Simulation summary

Calculations on tetragonal Re2Ta3 (I4/mmm) with PBEsol yield a density ρ of 18.68 g/cm3, a decomposition energy (negative if stable) of -7 meV/atom and a density of states at the Fermi level of 0.25 per eV per atom.

Calculations on rhombohedral MoTaHf2C4 (R-3m) with r²SCAN yield a volume per atom of 11.5 Å3/atom.